First-principles data

## single Fe atom on free-standing graphene with a six-atom vacancy (one ring removed) whose 6 edge atoms are substituted by N
r2SCAN+rVV10 results
remark: this method missed its lab check
binding energy at the most stable site, relative to the free atom (positive = bound): 4.46 eV
E_f at the lowest-energy site (μ_Fe = bulk Fe): 0.43 eV
ΔE at the most stable site, relative to an adatom on the defect-free sheet: -3.79 eV

## β-ZrF4(100) decorated with a single ZrF4 unit, reaction Zr* + 4 F* + C2H6(g) → ZrF3(C2H5)(g) + HF(g) at the added Zr atom (originally bonded to 6 F), in-plane supercell area: 1.54 nm2
HSE06-D3(BJ)//r2SCAN+rVV10 results
remark: r2SCAN+rVV10 missed its lab check on which materials etch
overall energy of reaction per atom etched: 3.96 eV